{"compound": "triclinic NpHCl6", "space_group": "P-1, No. 2", "method": "HSE06", "theoretical bandgap [eV]": 2.9}
{"compound": "Zn(N3)2", "space_group": "P21/c", "method": "HSE06", "theoretical bandgap [eV]": 4.9}
{"compound": "C4H2N4S4", "space_group": "C2/c", "method": "HSE06", "theoretical bandgap [eV]": 4.3}
{"compound": "Nb2MoIn", "space_group": "P4/mmm", "method": "r2SCAN", "theoretical bandgap [eV]": 0.0}
{"compound": "triclinic C12H12CdCl2N2O2", "space_group": "P-1, No. 2", "method": "HSE06", "theoretical bandgap [eV]": 3.6}
{"compound": "monoclinic SbO2H5Cl6", "space_group": "C2/c, No. 15", "method": "r2SCAN+rVV10", "theoretical bandgap [eV]": 2.3}
{"compound": "orthorhombic KLuFeO3", "space_group": "Cmcm, No. 63", "method": "r2SCAN+U", "theoretical bandgap [eV]": 2.0}
{"compound": "monoclinic C6H4LiNO3", "space_group": "C2/c, No. 15", "method": "HSE06", "theoretical bandgap [eV]": 3.9}
{"compound": "orthorhombic ZnInSb", "space_group": "Pnma, No. 62", "method": "HSE06", "theoretical bandgap [eV]": 0.0}
{"compound": "TiTaNb2Mo", "space_group": "P21/m", "method": "r2SCAN", "theoretical bandgap [eV]": 0.0}
{"compound": "monoclinic In2Te3", "space_group": "Cc, No. 9", "method": "GW (G0W0@r2SCAN)", "theoretical bandgap [eV]": 1.4, "observed": "In2Te3 (α, F-43m): band gap = 1.12 eV (thermal gap, Hall effect)"}
{"compound": "rhombohedral CeZnF6", "space_group": "R-3, No. 148", "method": "HSE06", "theoretical bandgap [eV]": 4.5}
{"compound": "trigonal AgZnF6", "space_group": "P-31c, No. 163", "method": "r2SCAN", "theoretical bandgap [eV]": 0.3}
{"compound": "triclinic K2InVF6", "space_group": "P-1, No. 2", "method": "HSE06", "theoretical bandgap [eV]": 3.5}
{"compound": "RbMnP2Se7", "space_group": "P1", "method": "HSE06", "theoretical bandgap [eV]": 0.1}
{"compound": "tetragonal PdAl4Ge", "space_group": "I4_1/amd, No. 141", "method": "r2SCAN", "theoretical bandgap [eV]": 0.0}
{"compound": "tetragonal BaLa2Ta2N6", "space_group": "I4/mmm, No. 139", "method": "HSE06", "theoretical bandgap [eV]": 0.5}
{"compound": "tetragonal La5AgS8", "space_group": "I-4, No. 82", "method": "HSE06", "theoretical bandgap [eV]": 2.4}
{"compound": "CrVO4-type InPO4", "space_group": "Cmcm", "method": "GW (G0W0@r2SCAN)", "theoretical bandgap [eV]": 5.6, "observed": "band gap = 4.5 eV (orthorhombic)"}
{"compound": "triclinic C16H28N10NiO10", "space_group": "P-1, No. 2", "method": "HSE06", "theoretical bandgap [eV]": 5.0}
{"compound": "orthorhombic PdSe8Cl2", "space_group": "Pbca, No. 61", "method": "HSE06", "theoretical bandgap [eV]": 2.2}
{"compound": "orthorhombic CsCdPuTe3", "space_group": "Cmcm, No. 63", "method": "HSE06", "theoretical bandgap [eV]": 1.8}
{"compound": "orthorhombic Cr2N", "space_group": "Pbcn, No. 60", "method": "HSE06", "theoretical bandgap [eV]": 0.5, "observed": "Cr2N (P-31m): band gap = 0 eV (metallic, no gap)"}
{"compound": "WH2Br6", "space_group": "C2/c", "method": "r2SCAN+U+rVV10", "theoretical bandgap [eV]": 1.2}
{"compound": "Cu3V(PO4)4", "space_group": "Pm", "method": "HSE06", "theoretical bandgap [eV]": 0.6}
{"compound": "trigonal Sn3I4Br2", "space_group": "P-3m1, No. 164", "method": "HSE06", "theoretical bandgap [eV]": 2.3}
{"compound": "orthorhombic HoSeF", "space_group": "Pnma, No. 62", "method": "HSE06", "remark": "4f levels left out", "theoretical bandgap [eV]": 2.9}
{"compound": "Rb3LaEr2Te6", "space_group": "C2/m", "method": "HSE06", "remark": "4f levels left out", "theoretical bandgap [eV]": 2.1}
{"compound": "monoclinic Hg3Ga2I2", "space_group": "P2/m, No. 10", "method": "HSE06", "theoretical bandgap [eV]": 0.0}
{"compound": "monoclinic InSnSb", "space_group": "Cm, No. 8", "method": "HSE06", "theoretical bandgap [eV]": 0.0}
{"compound": "trigonal RbLiReCl6", "space_group": "P-31c, No. 163", "method": "HSE06", "theoretical bandgap [eV]": 3.1}
{"compound": "monoclinic Rb2InBr3", "space_group": "C2/c, No. 15", "method": "HSE06", "theoretical bandgap [eV]": 3.7}